Simulation summary

rhombohedral GeSb2Se4 (R-3m, #166) by r²SCAN+rVV10 → effective hole mass m_h* along the direction of largest mass 0.31 m₀, VB1–VB2 splitting at the VBM 1.40 eV, minimum energy separation to the next conduction band for states near the CBM 0.54 eV, smallest separation ΔE_min to the next band for near-edge hole states 1.06 eV, energy separation between the CBM and the opposite-spin conduction band edge 0.00 eV, abs(E_v↑ − E_v↓) 0.00 eV
tetragonal TlFeOF2 (P4/mmm, #123) by r2SCAN (remark: or more) → electron band mass 50.00 m₀
NbO2(ClO2) (P21) by r²SCAN+D4 → theoretical smallest direct band-gap energy E_g,dir 2.21 eV
tetragonal YCoIn5 (P4/mmm, #123) by r²SCAN, from the Fermi surface → average plasma frequency 4.38 eV